DFT results

When RbTl4Br5 (P4/mmm) is calculated with r2SCAN+rVV10, the E_form is -1.16 eV per atom.
We ran r2SCAN on Ni2PdB (Pnma) (no spin) and found that its E_form is -0.21 eV per atom.